At the r²SCAN level, LaZn₂P₂ in I4/mmm, No. 139 (remark: without LO-TO splitting) shows a maximum zone-center phonon frequency (no LO-TO splitting) of 284 1/cm.
At the SevenNet-l3i5 (machine-learned potential) level, Ti₂Cr in Cmcm, No. 63 (remark: without LO-TO splitting) shows a maximum zone-center phonon frequency (no LO-TO splitting) of 253 1/cm.
At the EAM (force field) level, Zr₃Co in Cmcm, No. 63 ([010], [001] shear strain component = +1.5%) (remark: doubtful: it relaxed to a cell whose proportions differ from the given one's by over 8%; without LO-TO splitting) shows a maximum zone-center phonon frequency (no LO-TO splitting) of 237 1/cm.
According to PBEsol, MgZnCd₂Te₄ in Cm, No. 8 (ε_biax = +3% in the (010) plane) (remark: without LO-TO splitting) has a maximum zone-center phonon frequency (no LO-TO splitting) of 246 1/cm.
At the PET-MAD-S 1.6 (machine-learned potential) level, Sn₂SiGe₃ in Cm, No. 8 (remark: without LO-TO splitting) shows a maximum zone-center phonon frequency (no LO-TO splitting) of 369 1/cm.
According to r²SCAN, AgPbTeF in P4/nmm (at 1.5 GPa) (remark: without LO-TO splitting) has a maximum zone-center phonon frequency (no LO-TO splitting) of 238 1/cm.
At the PET-OMAD-S (machine-learned potential) level, Hf₅TiS₆ in P6̄2m, No. 189 (remark: without LO-TO splitting) shows a maximum zone-center phonon frequency (no LO-TO splitting) of 367 1/cm.
At the r²SCAN level, CoMn in Pm3̄m, No. 221 (remark: without LO-TO splitting) shows a maximum zone-center phonon frequency (no LO-TO splitting) of 279 1/cm.
At the rVV10 level, TlBiCl6 in P312 (remark: without LO-TO splitting) shows a maximum zone-center phonon frequency (no LO-TO splitting) of 237 1/cm.
At the HSE06 level, MgHgZn₂Se₄ in P4̄m2, No. 115 ((001) in-plane biaxial strain of -4.5%, no out-of-plane cell relaxation) (remark: without LO-TO splitting) shows a maximum zone-center phonon frequency (no LO-TO splitting) of 362 1/cm.
At the MACE-MPA-0 (machine-learned potential) level, CaCo2Ge2 in I4/mmm (on the lattice of BaCo2Ge2) (remark: without LO-TO splitting) shows a maximum zone-center phonon frequency (no LO-TO splitting) of 239 1/cm.
According to HSE06, CaVZnF₆ in P312, No. 149 (remark: without LO-TO splitting) has a maximum zone-center phonon frequency (no LO-TO splitting) of 443 1/cm.
According to PBEsol, ordered Sc₀.₂₅Al₀.₇₅N in Amm2, No. 38 (P = 20 GPa) (remark: without LO-TO splitting) has a maximum zone-center phonon frequency (no LO-TO splitting) of 793 1/cm.
According to rVV10, TaMoS₃Te in P3m1, No. 156 (remark: without LO-TO splitting) has a maximum zone-center phonon frequency (no LO-TO splitting) of 414 1/cm.
According to r²SCAN, zincblende MgSe (ε_biax = +0.75% in the (111) plane) (remark: without LO-TO splitting) has a maximum zone-center phonon frequency (no LO-TO splitting) of 271 1/cm.
At the optPBE-vdW level, MnPd2Pb in Fm-3m (on the lattice of MnPd2Sn) (remark: without LO-TO splitting) shows a maximum zone-center phonon frequency (no LO-TO splitting) of 169 1/cm.
According to PBEsol, Zn7S4TeSe2 in Cm (remark: without LO-TO splitting) has a maximum zone-center phonon frequency (no LO-TO splitting) of 324 1/cm.
At the PET-OMat-S (machine-learned potential) level, Cd2SnSiP4 in I-4 (remark: without LO-TO splitting) shows a maximum zone-center phonon frequency (no LO-TO splitting) of 437 1/cm.
At the r²SCAN level, Bi₂Ga₂AlSb₅ in R3m, No. 160 (at the lattice parameters of In₂Ga₂AlSb₅) (remark: without LO-TO splitting) shows a maximum zone-center phonon frequency (no LO-TO splitting) of 317 1/cm.
According to PET-OMAD-S (machine-learned potential), MgSnN₂ in P3m1, No. 156 (remark: without LO-TO splitting) has a maximum zone-center phonon frequency (no LO-TO splitting) of 657 1/cm.
According to PBEsol, inverse perovskite Ca₃SnO (remark: without LO-TO splitting) has a maximum zone-center phonon frequency (no LO-TO splitting) of 298 1/cm.
At the MACE-MPA-0 (machine-learned potential) level, Sr2OsRuFe2Si4 in C222 (remark: not the ground state; without LO-TO splitting) shows a maximum zone-center phonon frequency (no LO-TO splitting) of 384 1/cm.
At the PET-OMat-S (machine-learned potential) level, InAl₃N₃P in Amm2, No. 38 (remark: without LO-TO splitting) shows a maximum zone-center phonon frequency (no LO-TO splitting) of 548 1/cm.
At the PBEsol level, Ca₂BiSb₂ in Immm, No. 71 (remark: without LO-TO splitting) shows a maximum zone-center phonon frequency (no LO-TO splitting) of 184 1/cm.